Simulation summary

orthorhombic In6P5As (C222), magnesium-on-indium substitution (Mg_In) (next to 1 As and 3 P), 1 in every 12 substituted; r²SCAN+D3(BJ)-ATM; substitution energy: 0.3 eV
orthorhombic ScAlN2(0 1 0) slab (Pmmn), thickness t = 10.9 Å; GGA-PBEsol; EA: 3.1 eV